Formula	Space group	Functional	Reuss bulk modulus at 300 K from a machine-learning interatomic potential [GPa]
La1 Si4 Sr1 Tc4	Cmmm	a learned potential, Reuss's bound at 300 K, on a structure that the potential relaxed and DFT didn't	117.4
LaRhSi2B	I4mm	PET-OMat, Reuss's bound at 300 K, on a structure that the potential relaxed and DFT didn't	116.2
Ca3Zn4Ga7	Immm	a learned potential, Reuss's bound at 300 K, on a structure that the potential relaxed and DFT didn't	50.8
Hg4 Pd2 Pr1 Tl3	I-4m2	a learned potential, Reuss's bound at 300 K, on a structure that the potential relaxed and DFT didn't	64.5
Ca1 Cd1 Pb1	P-62m	PET-OMAD, Reuss's bound at 300 K (on a structure that the potential relaxed and DFT didn't)	34
Ag2 Mg1 Pd4 Pr2	C2/m	a learned potential, Reuss's bound at 300 K, on a structure that the potential relaxed and DFT didn't	89.7
Nb1 P4	C2/c	a learned potential, Reuss's bound at 300 K, on a structure that the potential relaxed and DFT didn't	127.7
B1 Fe2 Mo1	Cmcm	a learned potential, Reuss's bound at 300 K, on a structure that the potential relaxed and DFT didn't	225.7
B4 Co1 Y1	Pbam	a learned potential, Reuss's bound at 300 K, on a structure that the potential relaxed and DFT didn't	201.5
Co2 Ni1 O6 Te1	R-3	PET-OMat, Reuss's bound at 300 K, on a structure that the potential relaxed and DFT didn't	104.4
Ge1 La3 Tl4	I4/mcm	a learned potential, Reuss's bound at 300 K, on a structure that the potential relaxed and DFT didn't	61.4
Pb7 Rh3	Im-3m	a learned potential, Reuss's bound at 300 K, on a structure that the potential relaxed and DFT didn't	85.5
Ge12 La1 Pd4	Im-3	a learned potential, Reuss's bound at 300 K, on a structure that the potential relaxed and DFT didn't	104.7
Ho2 In1 Li1	Fm-3m	PET-OMat, Reuss's bound at 300 K (on a structure that the potential relaxed and DFT didn't)	46
Tb3 Tl2 Zn1	P-3m1	a learned potential, Reuss's bound at 300 K, on a structure that the potential relaxed and DFT didn't	65.8
Au1 Cu1 Sn1	Pnma	a learned potential, Reuss's bound at 300 K, on a structure that the potential relaxed and DFT didn't	99.2
B1 Ge3 Zr5	P6_3/mcm	a learned potential, Reuss's bound at 300 K, on a structure that the potential relaxed and DFT didn't	137.1
Ho2TlGe2	P4/mbm	a learned potential, Reuss's bound at 300 K, on a structure that the potential relaxed and DFT didn't	69.7
As4 Cu2 Ge3	I-4m2	a learned potential, Reuss's bound at 300 K, on a structure that the potential relaxed and DFT didn't	74.2
Li2 Mn1 Ni1 O4	P2/m	a learned potential, Reuss's bound at 300 K, on a structure that the potential relaxed and DFT didn't	125.1
Mo1 Zn9	R-3m	a learned potential, Reuss's bound at 300 K, on a structure that the potential relaxed and DFT didn't	95.4
Mg1 Pd1 Tb2	Fm-3m	a learned potential, Reuss's bound at 300 K, on a structure that the potential relaxed and DFT didn't	62.8
Ce1 Ge1 Pd1	Pnma	a learned potential, Reuss's bound at 300 K, on a structure that the potential relaxed and DFT didn't	90.8
Hf1 La3 Sb5	P6_3/mcm	a learned potential, Reuss's bound at 300 K, on a structure that the potential relaxed and DFT didn't	68.5
Au2 Bi1 Y2	P4_2/mnm	a learned potential, Reuss's bound at 300 K, on a structure that the potential relaxed and DFT didn't	81.7
Ca3Mg4Ir3	Im-3m	a learned potential, Reuss's bound at 300 K, on a structure that the potential relaxed and DFT didn't	58.2
B2 C2 La1	P4/mbm	a learned potential, Reuss's bound at 300 K, on a structure that the potential relaxed and DFT didn't	154.5
Ni1 P1 V1	P-62m	a learned potential, Reuss's bound at 300 K, on a structure that the potential relaxed and DFT didn't	198.6
O12 P3 Rb1 Zr2	P2_13	a learned potential, Reuss's bound at 300 K, on a structure that the potential relaxed and DFT didn't	94.5
Li6AuZn	Pm-3	a learned potential, Reuss's bound at 300 K, on a structure that the potential relaxed and DFT didn't	27
Hf2WB2	P4/mbm	PET-OMAD, Reuss's bound at 300 K (on a structure that the potential relaxed and DFT didn't)	193
Ca1 P5 Zr4	I4/m	a learned potential, Reuss's bound at 300 K, on a structure that the potential relaxed and DFT didn't	123.4